{"compound": "amorphous TiSi", "system": "without spin, neighbours within 0.45 Å of the summed covalent radii", "method": "r2SCAN", "remark": "a learned potential made the glass", "average Si–Si coordination number": 1.93, "mean number of Ti neighbours of Si": 7.00, "mean number of Si neighbours of Ti": 7.00, "average Ti–Ti coordination number": 7.30}